Calculated properties

At the PET-OMAD-S (machine-learned potential) level, Si2S3O (space group C2) shows an energy of mixing from SiS2 and SiO2 in the I-42d structure of 60.18 meV/atom.